Calculated properties

Task: estimate the PBE result for CaCo2Ge2 in I4/mmm.
Answer: density of states N(E) averaged over approximately E_F ± 0.2 eV 0.466 states/eV per atom

Task: estimate the PBE result for a (100) thin film of TiSi (roughly 11 angstroms thick) (remark: doubtful).
Answer: density of states N(E) averaged over approximately E_F ± 0.2 eV 0.642 states/eV per atom

Q: What does PBE give for C54 TiSi2 in Fddd?
A: The density of states N(E) averaged over approximately E_F ± 0.2 eV is 0.372 states/eV per atom.

Task: estimate the PBEsol result for a (001) thin film of Ti3O5 (~10 Å thick, outermost Ti replaced by V).
Answer: density of states N(E) averaged over approximately E_F ± 0.2 eV 0.484 states/eV per atom and spin polarization near the Fermi level 8.11 %

Q: What does r2SCAN give for a (001)-oriented Ta3Ge5Si surface in C2, monoclinic (20.1 Å slab)?
A: The density of states N(E) averaged over approximately E_F ± 0.2 eV is 0.531 states/eV per atom.

Task: estimate the PBEsol result for CaCdZnSb2 in P3m1 (remark: doubtful).
Answer: density of states N(E) averaged over approximately E_F ± 0.2 eV 0.035 states/eV per atom

Q: What does LDA give for a (001)-oriented BiPb surface in Fm-3m, cubic (16.0 Å slab)?
A: The density of states N(E) averaged over approximately E_F ± 0.2 eV is 0.738 states/eV per atom.

Q: What does rev-vdW-DF2 give for a (11-20)-oriented NiCo2Si6 surface in P-3m1, trigonal (5.7 Å slab)?
A: The density of states N(E) averaged over approximately E_F ± 0.2 eV is 0.532 states/eV per atom.